Simulation summary

r2SCAN+rVV10 run on Sc-doped polar orthorhombic HfO₂ (Pca2₁) with Sc on 6.25% of cation sites and charge-compensating vacancies on 1.56% of O sites, (001) film, biaxial strain ε = -1%, one quasi-random cation arrangement in a Hf₃₀Sc₂O₆₃ cell finished: Bader charge of Sc (average) = 2.11 e, Bader charge of Hf (average) = 2.73 e, Bader charge of O (average) = -1.36 e
r2SCAN+rVV10 run on Sc:Hf₀.₅Zr₀.₅O₂ in the antipolar Pbca phase, 6.25 cation% Sc, with compensating V_O on 1.56% of O sites, ε_xx = ε_yy = -2% referred to the polar phase's (111) plane, this phase's own lowest-energy orientation, one SQS realization, Hf₁₅Zr₁₅Sc₂O₆₃ finished: Bader charge of Sc (average) = 2.11 e, Bader charge of Hf (average) = 2.72 e, Bader charge of Zr (average) = 2.68 e, Bader charge of O (average) = -1.35 e
r2SCAN+rVV10 run on antipolar orthorhombic (Pbca) ZrO2 with Sc on 6.25% of the cation sites and compensating vacancies on 1.56% of the O sites, clamped to the polar phase's (001) plane at +2% biaxial strain, in its own lowest orientation, one quasi-random Zr30Sc2O63 cell finished: Bader charge of Sc (average) = 2.12 e, Bader charge of Zr (average) = 2.69 e, Bader charge of O (average) = -1.35 e
r2SCAN+rVV10 run on scandium and tantalum co-doped ZrO₂, monoclinic P21/c polymorph, 3.12% and 3.12% of cation sites respectively, no applied stress, one SQS realization with cell contents Zr₃₀ScTaO₆₄ finished: Bader charge of Sc (average) = 2.13 e, Bader charge of Zr (average) = 2.68 e, Bader charge of Ta (average) = 3.03 e, Bader charge of O (average) = -1.34 e
r2SCAN+rVV10 run on monoclinic (P21/c) Hf0.5Zr0.5O2 with Sc on 6.25% of the cation sites and compensating vacancies on 1.56% of the O sites, stress-free, one quasi-random Hf15Zr15Sc2O63 cell finished: Bader charge of Sc (average) = 2.11 e, Bader charge of Hf (average) = 2.72 e, Bader charge of Zr (average) = 2.68 e, Bader charge of O (average) = -1.35 e
r2SCAN+rVV10 run on monoclinic (P21/c) Hf0.75Zr0.25O2 with Sc on 6.25% of the cation sites and compensating vacancies on 1.56% of the O sites, stress-free, one quasi-random Hf23Zr7Sc2O63 cell finished: Bader charge of Sc (average) = 2.11 e, Bader charge of Hf (average) = 2.72 e, Bader charge of Zr (average) = 2.68 e, Bader charge of O (average) = -1.36 e
r2SCAN+rVV10 run on scandium and tantalum co-doped Hf₀.₅Zr₀.₅O₂, monoclinic P21/c polymorph, 12.5% and 12.5% of cation sites respectively, no applied stress, one SQS realization with cell contents Hf₁₂Zr₁₂Sc₄Ta₄O₆₄ finished: Bader charge of Sc (average) = 2.12 e, Bader charge of Hf (average) = 2.72 e, Bader charge of Zr (average) = 2.68 e, Bader charge of Ta (average) = 3.04 e, Bader charge of O (average) = -1.34 e
r2SCAN+rVV10 run on Sc-doped polar orthorhombic Hf₀.₅Zr₀.₅O₂ (Pca2₁) with Sc on 18.8% of cation sites and charge-compensating vacancies on 4.69% of O sites, no applied stress, one SQS realization with cell contents Hf₁₃Zr₁₃Sc₆O₆₁ (remark: the polar phase is strongly distorted; a more distorted form of the stress-free polar phase is lower) finished: Bader charge of Sc (average) = 2.12 e, Bader charge of Hf (average) = 2.72 e, Bader charge of Zr (average) = 2.68 e, Bader charge of O (average) = -1.36 e